Computed values

## decomposition of adsorbed SiH2OC(CF3)(CHC(CF3)(O)) to adsorbed hfac and SiH2 on Ir(211), hfac: hexafluoroacetylacetonate
rev-vdW-DF2 results
remark: this method missed its lab check; a pose with a barely broken bond is lower
activation energy from the adsorbed reactant: 1.13 eV

## first-order saddle point on the gas-phase protolysis pathway from SiH3N(CH3)2 + HI to SiH3I + HN(CH3)2, 2-step reaction in the singlet state, step 2
ωB97X-D3(BJ) results
H–N distance (bond formed in the reaction): 1.02 Å
H-N Mayer bond order (bond formed by the reaction): 0.91

## the gas-phase dissociative ionization e⁻ + BiBr → Bi + Br⁺ + 2 e⁻
PBE0-D3(BJ)//ωB97X-D3(BJ) results
remark: not checked against measurements
reaction threshold energy from thermochemistry at 0 K: 14.48 eV

## S-adsorbed Ni(111) (θ = 19.2 S/nm², initially adsorbate-free surface), 0.62 nm² surface cell
r²SCAN+rVV10 results
remark: a rebuilt layer, which a real surface needn't reach; its electronic state is in doubt; this method missed its lab check on level shifts
Φ: 5.53 eV
Φ(modified) − Φ(unmodified): 0.59 eV